DFT results

Q: What does HSE06 hybrid DFT give for Fe on Ga's site next to a vacancy of N in wurtzite GaN [P63mc] (charge +1, spin 5/2, about Cs symmetry, nucleus: Ga with 3 N at 1.92 Å, 3.23 Å from the atom with the most spin) (remark: the isotropic part lacks core polarization)?
A: The principal value of A(⁶⁹Ga) closest to zero is 9.01 MHz, the middle principal value of A(⁶⁹Ga) by magnitude is 9.47 MHz and the largest-magnitude principal value of the ⁶⁹Ga hyperfine tensor is 14.4 MHz.

Q: What does HSE06 hybrid DFT give for the Si-O pair (Si(Ga)–O(i)) in beta-gallium oxide [C2/m] (charge 0, spin 1/2, on the Ga site with 4 O at a mean 1.84 Å, about C1 symmetry, nucleus: Ga with 6 O at 1.93 to 2.10 Å, 2.49 Å from the atom with the most spin) (remark: this charge is never the stable one; the isotropic part lacks core polarization)?
A: The principal value of A(⁶⁹Ga) closest to zero is -35.1 MHz, the middle principal value of A(⁶⁹Ga) by magnitude is -36.0 MHz and the largest-magnitude principal value of the ⁶⁹Ga hyperfine tensor is -39.9 MHz.